First-principles data

r2SCAN meta-GGA run on cubic BaGePt (P213, cubic), (111)-oriented surface, half a plane of Ba termination above Ge finished: work function Φ = 3.20 eV
r2SCAN with HSE06 band edges run on Ge(SeO3)2 (P21/c), C on O's site, site 4e at 0.28 0.16 0.98 finished: N_unpaired (q = -2) = 0.00
r2SCAN with HSE06 band edges run on In3PO4 (P63), interstitial H, in the growth that favours it most finished: E_form (EF at midgap) = 1.49 eV
DD-RSH-CAM run on tetragonal As4BeSi2Zn (I-4, tetragonal), C_As center finished: trap level Et − Ev (0/1−) = 0.05 eV, trap depth Ec − Et (0/1−) = 1.71 eV
r2SCAN with HSE06 band edges run on orthorhombic Hf2N2S (Immm, orthorhombic), P_S center finished: emission FWHM at 300 K for electron capture in charge state 0 = 0.40 eV
r2SCAN+rVV10 with HSE06 band edges run on triclinic GeK2Se3 (P-1, triclinic), N_Se center, 2i site at (0.28, 0.96, 0.47), under the growth conditions most favorable for the defect finished: E_form (EF at midgap) = 2.74 eV
r2SCAN+U+rVV10 run on CsMnI3 (P63/mmc), (10-10) surface, ending in CsI over 2 I finished: calculated E_gap at the surface = 3.30 eV
r2SCAN meta-GGA run on orthorhombic La3Ni3Zn (Cmcm, orthorhombic), (001)-oriented surface, half a plane of LaNi termination above La finished: tensile surface stress τ averaged over in-plane directions = 0.5 N/m
r2SCAN+rVV10 run on orthorhombic Ba2Ge2Te5 (Pna21, orthorhombic), (010)-oriented surface, Te termination above GeTe, Te and Te, from the bulk band edges finished: electron affinity χ = 4.40 eV
r2SCAN meta-GGA run on rhombohedral Ba3O9W2 (R-3m, rhombohedral), single Ba ↔ W site swap, charge: 0 (remark: ends as another defect, in which an exchanged atom lies far from the site that it was given) finished: ΔE for site exchange of a nearby atom pair = 6.78 eV
DD-RSH-CAM run on wurtzite GaN (P63mc), Bi on Ga's site (remark: further charges may be stable) finished: free-to-bound emission linewidth at 300 K (hole capture in charge state +1) = 0.54 eV
r2SCAN meta-GGA run on cubic Al16Hf6Rh7 (Fm-3m, cubic), (110)-oriented surface, half a plane of Al termination above 2 Hf and, on the other side, half a plane of Al termination above Hf2Rh3Al8 finished: surface energy averaged over both terminations = 2.04 J m-2, half the trace of the mean surface stress tensor (tensile positive) = 2.2 N/m